Calculated properties

gas-phase dissociative electron attachment e⁻ + Ir(Me-amd)(C2H4) → Ir(C2H4)⁻ + Me-amd, Me-amd: N,N'-dimethylacetamidinato by ωB97M-V//ωB97X-D3(BJ) (remark: not checked against measurements; a ground state's spin is unsure; spin-contaminated) → thermodynamic threshold energy at 0 K 3.11 eV
gas-phase dissociative electron attachment e⁻ + SiH3(iPr-amd) → SiH2(iPr-amd)⁻ (rearranged) + H, iPr-amd: N,N'-diisopropylacetamidinato by ωB97M-V//ωB97X-D3(BJ) (remark: not checked against measurements) → thermodynamic threshold energy at 0 K 2.33 eV
gas-phase dissociative ionization e⁻ + SiMe3(SH) → SiMe2(SH)⁺ + CH3 + 2 e⁻ by PBE0-D3(BJ)//ωB97X-D3(BJ) (remark: not checked against measurements) → thermodynamic threshold energy at 0 K 10.05 eV
dissociative (e,2e) ionization of gas-phase GaH(OH) to OH⁺ and neutral GaH by PBE0-D3(BJ)//ωB97X-D3(BJ) (remark: not checked against measurements) → thermodynamic threshold energy at 0 K 15.87 eV
gas-phase dissociative ionization e⁻ + RuMe2 → RuMe⁺ + CH3 + 2 e⁻ by PBE0-D3(BJ)//ωB97X-D3(BJ) (remark: not checked against measurements; a ground state's spin is unsure) → thermodynamic threshold energy at 0 K 9.74 eV
gas-phase ion-pair formation e⁻ + Zn(iPr) → Zn⁺ + iPr⁻ + e⁻ by r2SCAN-D4//ωB97X-D3(BJ) (remark: not checked against measurements) → thermodynamic threshold energy at 0 K 10.18 eV
gas-phase dissociative ionization e⁻ + BMe(OMe)2 → BMe(OMe) + OCH3⁺ (rearranged) + 2 e⁻ by ωB97M-V//ωB97X-D3(BJ) (remark: not checked against measurements) → thermodynamic threshold energy at 0 K 12.93 eV
gas-phase reaction e + CCl₃O → CCl₃ + O⁺ + 2e, parent molecule: trichloromethoxy radical by r2SCAN-D4//ωB97X-D3(BJ) (remark: not checked against measurements) → thermodynamic threshold energy at 0 K 17.46 eV
the gas-phase dissociative ionization e⁻ + AlH(NH2)2 → AlH(NH2)⁺ + NH2 + 2 e⁻ by B2GP-PLYP-D3(BJ)//ωB97X-D3(BJ) (remark: not checked against measurements) → thermodynamic threshold energy at 0 K 11.39 eV
dissociative electron capture by gaseous Ge₂H₄ to give GeH₂GeH + H⁻, parent molecule: digermene by PBE0-D3(BJ)//ωB97X-D3(BJ) (remark: not checked against measurements) → thermodynamic threshold energy at 0 K 2.12 eV
gas-phase dissociative ionization e⁻ + TeMe(SMe) → Te(SMe) + CH3⁺ + 2 e⁻ by B2GP-PLYP-D3(BJ)//ωB97X-D3(BJ) (remark: not checked against measurements) → thermodynamic threshold energy at 0 K 11.85 eV
gas-phase dissociative electron attachment e⁻ + MeCHO → CH2CHO⁻ + H, parent molecule: acetaldehyde by PBE0-D3(BJ)//ωB97X-D3(BJ) (remark: not checked against measurements) → thermodynamic threshold energy at 0 K 2.17 eV